As measured, unstrained BiFeO3 (rhombohedral R3c) has a highest zone-centre phonon of 525 cm⁻¹ (bulk sample, E mode, Raman spectroscopy). According to PBEsol0, rhombohedral bismuth iron oxide (-3% biaxial strain in the (0001) plane, other dimensions held) (remark: without LO-TO splitting) has a top zone-centre optical mode of 749 1/cm.
According to DFT (PBEsol), InGa4Sb5 (space group I-4) has an E_f of -0.11 eV per atom.